Computed values

At the r²SCAN+rVV10 level, CuH10As4O16 (P-1) shows a ratio of bulk to shear moduli (K/G) of 1.72, a speed of longitudinal sound waves of 4.44 km s⁻¹, a sound velocity v_T (shear mode) of 2.54 km s⁻¹, a Debye velocity of 2.82 km s⁻¹, a Θ_D of 390 K and a κ_L,min of 1.1 W m⁻¹ K⁻¹.